Calculated properties

Compound, Space group, Functional, Band gap Eg including spin-orbit coupling (r2SCAN) [eV], expt.
C6H17GeN3S3, P-1, r2SCAN with spin–orbit coupling, 3.24, -
Cs1 O12 Sb3 Zn4, R3, r2SCAN with spin–orbit coupling, 2.34, -
pyrite-type OsS₂, Pa-3, r2SCAN with spin–orbit coupling, 0.08, optical gap 2.0 eV (298 K)
Na2CaCdSb2, Pmc21, r2SCAN with spin–orbit coupling, 0.68, -